Simulation summary

Formula	Space group	Case	Method	Remark	Defect formation energy [eV]
GeS2	P42/nmc	neutral Ge-on-S antisite, 24-atom cell, S-rich	PBE+D3(BJ)	-	2.56
Cd2SeTe	P-4m2	neutral Se_i defect, in-plane strain: +2% biaxial, plane: (001), cell size: 32 atoms, μ_i = μ_i(pure element)	LDA	-	0.80
rock-salt MgS	-	neutral Mg_i defect, supercell of 54 atoms, under magnesium-rich conditions	PET-OMat-S (machine-learned potential)	-	4.11
B12P6As3BiSb2	Pm	neutral As_B defect (site 9 of 9), 24-atom cell, chemical potentials of the pure elements	LDA	doubtful: it includes the strain energy of another functional's geometry	2.51